DFT results

compound	symmetry	system	functional	remark	result
BaSr5V2O16As2	P-1, no. 2	-	r2SCAN	-	bulk modulus B0 86 GPa
Al9Co10Mn	P1, no. 1	-	r2SCAN	-	calculated band gap 0.00 eV
Ti4ScMn4Mg3O16	P2/m, no. 10	-	r2SCAN	-	formation enthalpy -2.92 eV atom⁻¹
FeTcTi2	P4/mmm, no. 123	-	r2SCAN	-	formation enthalpy -0.36 eV atom⁻¹
BeGe2O5	Pnnm, no. 58	-	HSE06	-	calculated band gap 5.08 eV
Pd9Mn7	I4/mmm, no. 139	-	r2SCAN	-	modulus of rigidity (G) 67 GPa; Young's modulus E 175 GPa
Sr5TeSe4	R-3m	(10-17) surface	r2SCAN+rVV10	-	specific surface energy 0.62 J/m²
Mn2FeSn3	Cmmm	-	r2SCAN	-	magnetic moment per atom 0.00 Bohr magnetons per atom
(01-12)-oriented CaFeMoSb2P6O24 surface	R3, no. 146	-	r2SCAN+U	-	specific surface energy 0.93 J/m²
(30-31)-oriented GaFe3Si2 surface	P6/mmm, no. 191	-	r2SCAN	-	E_vac − EF 4.55 eV
Sr2Cu2MgTiS6	P21/c	-	HSE06	-	calculated minimum vertical gap between the valence and conduction bands 1.34 eV; bandgap calculated with spin–orbit coupling (SOC) 1.11 eV
Cu3BiGd11KO24	P1, no. 1	-	HSE06	the magnetic order is undecided	maximum magnetic moment on an individual atom 6.87 Bohr magnetons; spontaneous magnetization 0.15 T; energy advantage of parallel spin alignment over the best alternative arrangement -1.6 meV per magnetic atom
Mg6GdSr5O11N	P-1, no. 2	-	r2SCAN	-	bulk modulus B0 112 GPa
(11-23)-oriented AlGaIn2As4 surface	R3m, no. 160	-	r2SCAN+rVV10	-	specific surface energy 0.88 J/m²
Sn2Ca2SrO7	Cmc21, no. 36	-	HSE06	-	calculated minimum vertical gap between the valence and conduction bands 4.36 eV
BeMg15O16	F-43m, no. 216	-	LDA	-	volume per atom 9.0 A^3/atom